Computed values

ordered Ga₀.₅Al₀.₅As in Cm, no. 8, (001) plane strained biaxially by +1%
functional: GFN1-xTB (tight binding)
strain energy per atom: 1.385 meV per atom
average in-plane stress (σ_xx + σ_yy)/2 (tensile > 0): 0.964 GPa

Bi4Te3SSe2 in Pm, -2% uniaxial strain along [001]
functional: GFN1-xTB (tight binding)
strain energy per atom: 0.983 meV per atom
uniaxial stress (tension positive): -0.569 GPa

vacancy-ordered double perovskite Cs₂TiCl₆, +0.75% shear deformation between [110] and [001]
functional: DFT-PBEsol
strain energy per atom: 0.043 meV per atom
shear stress σ_s: 0.056 GPa

ilmenite-type MnNiO₃, (0001) plane strained biaxially by +0.8%
functional: PET-OMat-S (machine-learned potential)
strain energy per atom: 1.255 meV per atom
average in-plane stress (σ_xx + σ_yy)/2 (tensile > 0): 2.512 GPa

C, 2D sheet, uniaxial strain of +4% in the sheet plane, transverse to the shortest primitive vector, no Poisson relaxation
functional: LCBOP (force field)
strain energy per atom: 39.47 meV per atom
σ_2D (uniaxial, tensile positive): 11.56 N/m

AlCl₃, 2D sheet, biaxial strain ε_∥ = +1%
functional: DFT-PBEsol
strain energy per atom: 1.132 meV per atom
average in-plane stress σ_2D (+ tensile, − compressive): 0.511 N/m

HfTa₂Nb₂N₅ in I4mm, no. 107, +1.6% (001) biaxial strain, out-of-plane dimension fixed
functional: MACE-MPA-0 (machine-learned potential)
strain energy per atom: 13.82 meV per atom
average in-plane stress (σ_xx + σ_yy)/2 (tensile > 0): 11.79 GPa

ZnO in F4̄3m, no. 216, +3% uniaxial deformation along [111], cell otherwise fixed
functional: DFT-PBEsol
strain energy per atom: 7.186 meV per atom
uniaxial stress (tension positive): 6.771 GPa

Cr₂Te₃ in R3̄, no. 148, (112̄0) plane strained biaxially by +1%
functional: MACE-MPA-0 (machine-learned potential)
strain energy per atom: 1.211 meV per atom
average in-plane stress (σ_xx + σ_yy)/2 (tensile > 0): 0.744 GPa

Pb3SnSeTe3 in P4/mmm, +1% uniaxial strain along [110]
functional: SCAN
strain energy per atom: 1.131 meV per atom
uniaxial stress (tension positive): 1.135 GPa

ordered Ge₀.₂₅Si₀.₇₅O₂ in C2, no. 5, (001) plane strained biaxially by -0.5%
functional: MACE-MPA-0 (machine-learned potential)
strain energy per atom: 0.137 meV per atom
average in-plane stress (σ_xx + σ_yy)/2 (tensile > 0): -0.275 GPa

Hf₄N₃ in I4/mmm, no. 139, uniaxially strained by -0.75% along [001]
functional: PET-OMat-S (machine-learned potential)
strain energy per atom: 0.859 meV per atom
uniaxial stress (tension positive): -2.710 GPa

Ca₃FeN₃ in P6₃/m, no. 176, (0001) plane strained biaxially by +0.5%
functional: SevenNet-0 (machine-learned potential)
strain energy per atom: 0.326 meV per atom
average in-plane stress (σ_xx + σ_yy)/2 (tensile > 0): 0.613 GPa

ordered InSe₀.₅S₀.₅ in P6̄m2, no. 187, -1.5% uniaxial deformation along [112̄0], cell otherwise fixed
functional: PET-OMAD-S+D3(BJ) (machine-learned potential)
strain energy per atom: 1.442 meV per atom
uniaxial stress (tension positive): -1.192 GPa

Hg₆ZnSeTe₆ in R3m, no. 160, uniaxially strained by +1% along [0001]
functional: PET-OMAD-S (machine-learned potential)
strain energy per atom: 0.618 meV per atom
uniaxial stress (tension positive): 0.577 GPa

CsPbBr2I in P4/mmm, -1.6% uniaxial strain along [110]
functional: DFT-PBEsol
strain energy per atom: 0.647 meV per atom
uniaxial stress (tension positive): -0.282 GPa

Zr4ZnGeC2 in P-6m2, -2.4% uniaxial strain along [11-20]
functional: SevenNet-0 (machine-learned potential)
strain energy per atom: 3.495 meV per atom
uniaxial stress (tension positive): -2.680 GPa

BiSbSe3 in Cc, -1% biaxial strain in the (100) plane
functional: WC
strain energy per atom: 1.328 meV per atom
average in-plane stress (σ_xx + σ_yy)/2 (tensile > 0): -0.830 GPa

CoCu in P3m1, no. 156, +1% (0001) biaxial strain, out-of-plane dimension fixed
functional: PET-OMat-S (machine-learned potential)
strain energy per atom: 2.765 meV per atom
average in-plane stress (σ_xx + σ_yy)/2 (tensile > 0): 3.800 GPa

vacancy-ordered double perovskite Cs₂PtCl₆, (001) plane strained biaxially by -0.75%
functional: CHGNet 0.3.0 (machine-learned potential)
strain energy per atom: 0.159 meV per atom
average in-plane stress (σ_xx + σ_yy)/2 (tensile > 0): -0.109 GPa

PdNi in R-3m, +1.5% biaxial strain in the (0001) plane, other dimensions held
functional: MEAM (force field)
strain energy per atom: 7.598 meV per atom
average in-plane stress (σ_xx + σ_yy)/2 (tensile > 0): 5.864 GPa

ordered Ge₀.₄Si₀.₆O₂ in C2, no. 5, (001) plane strained biaxially by +0.5%
functional: MACE-MPA-0 (machine-learned potential)
strain energy per atom: 0.273 meV per atom
average in-plane stress (σ_xx + σ_yy)/2 (tensile > 0): 0.395 GPa

perovskite RbMnF₃, uniaxially strained by +2% along [110]
functional: CHGNet 0.3.0 (machine-learned potential)
strain energy per atom: 1.190 meV per atom
uniaxial stress (tension positive): 1.157 GPa

MgScGaO₄ in R3m, no. 160, (0001) plane strained biaxially by -1.5%
functional: DFT-PBEsol
strain energy per atom: 4.921 meV per atom
average in-plane stress (σ_xx + σ_yy)/2 (tensile > 0): -4.581 GPa